Calculated properties

formula & space group & system & functional & remark & result \\
\hline
Hf$_3$S$_2$Se$_2$Te$_2$ & P3m1, #156 & +3.6% shear deformation between [1-100] and [0001] & rev-vdW-DF2 & - & density of states within about 0.2 eV of the Fermi energy 0.242 states/eV per atom; strain energy 1.049 meV atom⁻¹; τ 0.344 GPa \\
Ti$_2$P$_2$O$_9$ & P2$_1$/c, #14 & ε_[010] = -1.6%, uniaxial & GGA-PBEsol & - & computed E$_g$ 3.17 eV \\
V5Te4 & I4/m & at 3 GPa & r2SCAN meta-GGA & doubtful & relative change in volume ΔV/V$_0$ -5.359 % \\
Nb16CuPt & Cmmm & +2.4% biaxial strain in the (010) plane & BEEF-vdW & - & density of states within about 0.4 eV of the Fermi energy 1.027 states/eV per atom \\
Sr3CaHg4O8 & Pm & - & GGA-PBEsol & - & computed minimum direct band gap 0.478 eV \\
Ca$_2$MoO$_5$ & I4mm, #107 & - & GGA-PBEsol & - & E$_f$ -2.48 eV/atom \\
Ni7Si & Fm-3m & - & r2SCAN meta-GGA & doubtful: it includes the strain energy of another functional's geometry & E$_f$ -0.20 eV/atom \\
Sc$_4$SbS$_2$ & Cmcm, #63 & under biaxial strain of -1.5% in the (001) plane & PET-OMAD-S (machine-learned potential) & - & strain energy 3.961 meV atom⁻¹; average in-plane normal stress (+ tensile, − compressive) -2.158 GPa \\